Computed values

r2SCAN+rVV10 predicts that the (010) face of K2NaAlP2 (space group No. 72) (top layer K, then P) has a perpendicular relaxation of the outermost potassium atoms away from the slab's central plane of 0.01 Å.

r2SCAN+rVV10 predicts that the (10-1) face of MoO2(NO3)2 (space group No. 14) (top layer a half-occupied layer of O, then N, 2 O, O, Mo, O, a half-occupied layer of O and 2 O) has a perpendicular relaxation of the outermost oxygen atoms away from the slab's central plane of -0.05 Å.

r²SCAN predicts that the (10-10) face of GdAgSi (space group No. 189) (top layer a half-occupied layer of GdAgSi, then Ag) has a perpendicular relaxation of the outermost gadolinium atoms away from the slab's central plane of -0.09 Å, a perpendicular relaxation of the outermost silver atoms away from the slab's central plane of -0.31 Å and a perpendicular relaxation of the outermost silicon atoms away from the slab's central plane of -0.02 Å.

r²SCAN predicts that the (110) face of Sr3Hf2O7 (space group No. 68) (top layer O (out of SrO2), then SrO (out of SrO2) and HfO) has a perpendicular relaxation of the outermost oxygen atoms away from the slab's central plane of -0.17 Å.

r²SCAN predicts that the (110) face of Y3AlO6 (space group No. 36) (top layer O, then Y, O and Al) has a perpendicular relaxation of the outermost oxygen atoms away from the slab's central plane of -0.21 Å.

r²SCAN predicts that the (101) surface of Ba3Ti2S7 (space group I4/mmm) (ending in half a plane of S over TiS, S and Ba) has a perpendicular relaxation of the outermost sulfur atoms away from the slab's central plane of 0.08 Å.

r²SCAN predicts that the (100) surface of Nb5Pd4P4 (space group I4/m) (ending in P over Nb and NbPd) has a perpendicular relaxation of the outermost phosphorus atoms away from the slab's central plane of -0.07 Å.

r²SCAN gives the (100) face of GdNiIn2 (space group No. 63) (top layer GdNiIn2, then GdNiIn2) a perpendicular relaxation of the outermost gadolinium atoms away from the slab's central plane of -0.11 Å, a perpendicular relaxation of the outermost nickel atoms away from the slab's central plane of -0.17 Å and a perpendicular relaxation of the outermost indium atoms away from the slab's central plane of 0.13 Å.

r²SCAN predicts that the (102) face of V5SiC2 (space group No. 140) (top layer C, then V) has a perpendicular relaxation of the outermost carbon atoms away from the slab's central plane of -0.05 Å.

r²SCAN gives the (100) surface of Ba2Sc2O5 (space group Pbam) (ending in O over BaSc and O) a perpendicular relaxation of the outermost oxygen atoms away from the slab's central plane of 0.04 Å.

r²SCAN predicts that the (101) surface of MnFeAl2 (space group I4/mmm) (ending in half a plane of Mn over Al) has a perpendicular relaxation of the outermost manganese atoms away from the slab's central plane of -0.07 Å.

r²SCAN gives the (001) face of BaSc2(SeO3)4 (space group No. 2) (top layer a half-occupied layer of BaSc, then 2 O) a perpendicular relaxation of the outermost barium atoms away from the slab's central plane of -0.57 Å and a perpendicular relaxation of the outermost scandium atoms away from the slab's central plane of -1.32 Å.